First-principles data

rearranged form of bare β-Si3N4(0001), recoil ejection of Si from the surface, kick 50° from the outward normal at a random open azimuth to the Si atom, which has 3 Si-N bonds to the surface and lies 0.66 Å below the highest atom, 1.50 nm² cell at 0 K, one trajectory after a recoil of 22.33 eV, the departing fragment being the kicked atoms with any ligands that hung on them, less any that have broken away by r²SCAN molecular dynamics → force pulling the departing fragment back (at 60.52 fs) -5.91 eV/Å, force pulling the departing fragment back (at 71.24 fs) 6.03 eV/Å, force pulling the departing fragment back (at 99.06 fs) -1.56 eV/Å
amorphous HfO2 with 2 Br substituted for each O at 2.5 per nm², from the bare surface, recoil ejection of HfBr from the surface, Hf at z_top − 1.62 Å (z_top = highest atom), HfBr kicked as one unit along the outward normal with its shared ligands, bonded to the surface via 3 Hf-O, 3 Hf-Br and 1 Br-Hf, A = 1.19 nm², T = 0 K, 20.29 eV recoil, single trajectory, fragment = kicked atoms + ligands that went with them − any that came off by r²SCAN molecular dynamics (remark: a learned potential made the glass) → force pulling the departing fragment back (at 14.57 fs) 6.43 eV/Å, force pulling the departing fragment back (at 29.11 fs) 6.89 eV/Å, force pulling the departing fragment back (at 44.16 fs) 5.17 eV/Å, force pulling the departing fragment back (at 62.25 fs) 3.64 eV/Å, force pulling the departing fragment back (at 80.79 fs) 4.05 eV/Å, force pulling the departing fragment back (at 104.98 fs) 4.60 eV/Å